Computed values

the RPA on formation and cohesion (on r2SCAN's orbitals) predicts that Ca4ScAsS4 (I4/mmm) has a cohesive energy in the random-phase approximation of 4.60 eV per atom.

the RPA on formation and cohesion (on r2SCAN's orbitals) predicts that 1T-zirconium(IV) telluride (P-3m1) has a cohesive energy in the random-phase approximation of 4.47 eV per atom. As measured, it has a cohesive energy of 4.58 eV per atom (heats of formation).

the RPA on formation and cohesion (on r2SCAN's orbitals) predicts that SnS6 (P-1) has a cohesive energy in the random-phase approximation of 3.01 eV per atom.

the RPA on formation and cohesion (on r2SCAN's orbitals) gives BaB3C2N (Pmma) a cohesive energy in the random-phase approximation of 5.81 eV per atom and a RPA formation energy of -0.45 eV per atom.

the RPA on formation and cohesion (on r2SCAN's orbitals) gives MgB3N3Se (P-1) a cohesive energy in the random-phase approximation of 5.68 eV per atom and a RPA formation energy of -1.32 eV per atom.

the RPA on formation and cohesion (on r2SCAN's orbitals) predicts that CoAl2 (Fddd) has a cohesive energy in the random-phase approximation of 3.94 eV per atom.

the RPA on formation and cohesion (on r2SCAN's orbitals) predicts that Nb5Sn3 (I4/mcm) has a cohesive energy in the random-phase approximation of 5.86 eV per atom.

the RPA on formation and cohesion (on r2SCAN's orbitals) predicts that YCoSi2 (R-3m) has a cohesive energy in the random-phase approximation of 5.07 eV per atom.

the RPA on formation and cohesion (on r2SCAN's orbitals) gives YZrNi2Si2 (P63/mmc) a cohesive energy in the random-phase approximation of 5.41 eV per atom.

the RPA on formation and cohesion (on r2SCAN's orbitals) gives indium(II) selenide (I4/mmm) a cohesive energy in the random-phase approximation of 2.99 eV per atom.

the RPA on formation and cohesion (on r2SCAN's orbitals) predicts that ZrTi3C2 (P-3m1) has a cohesive energy in the random-phase approximation of 6.29 eV per atom.

the RPA on formation and cohesion (on r2SCAN's orbitals) predicts that strontium manganate(VI) (I41/a) has a cohesive energy in the random-phase approximation of 4.35 eV per atom.

the RPA on formation and cohesion (on r2SCAN's orbitals) gives B2S2O9 (C2) a cohesive energy in the random-phase approximation of 4.70 eV per atom and a RPA formation energy of -1.72 eV per atom.

the RPA on formation and cohesion (on r2SCAN's orbitals) predicts that SrPdIn4 (Cmcm) has a cohesive energy in the random-phase approximation of 3.00 eV per atom.

the RPA on formation and cohesion (on r2SCAN's orbitals) predicts that Ni2TiS4 (Cm) has a cohesive energy in the random-phase approximation of 4.23 eV per atom.

the RPA on formation and cohesion (on r2SCAN's orbitals) gives Be5Te3Se2 (I-4m2) a cohesive energy in the random-phase approximation of 3.46 eV per atom and a RPA formation energy of -0.72 eV per atom.

the RPA on formation and cohesion (on r2SCAN's orbitals) gives YAgO2 (P63/mmc) a cohesive energy in the random-phase approximation of 5.48 eV per atom and a RPA formation energy of -2.50 eV per atom.

the RPA on formation and cohesion (on r2SCAN's orbitals) gives cubic strontium difluoride (Fm-3m) a cohesive energy in the random-phase approximation of 5.19 eV per atom and a RPA formation energy of -4.19 eV per atom. When it is measured, the cohesive energy is 1534 kJ/mol (atomization energy of the solid, per formula unit) and the formation enthalpy is -1214.6 kJ/mol (298 K).

the RPA on formation and cohesion (on r2SCAN's orbitals) predicts that BeSi(AsO4)2 (P-4) has a cohesive energy in the random-phase approximation of 4.82 eV per atom.